Computed values

Crystal  Symmetry  Method  Remark  Net magnetic moment [μB/atom]
LuRu3B2  P6/mmm  r2SCAN  -  0.00
BiIn2AsS6  Cm  r2SCAN+rVV10  -  0.00
YFe2GaC  Cmcm  r2SCAN  -  0.00
Ba2IrO5  Pnma  r2SCAN+rVV10  -  0.00
TbCu3Te3  R-3  r2SCAN+rVV10  4f moments left out  0.00
Pu2O2Te  I4/mmm  r2SCAN  -  2.00
Ti9C2N4  P-3c1  r2SCAN  -  0.00
CaSiH  R-3m  r2SCAN  -  0.00